Crystal	Space group	Method	Remark	Energy of mixing from Ba2PdPtH8 and Sr2PdPtH8 in the C2/m structure [meV/atom]
BaH8PdPtSr	Cm	DFT-HSE06	doubtful: it includes the strain energy of another functional's geometry	1.997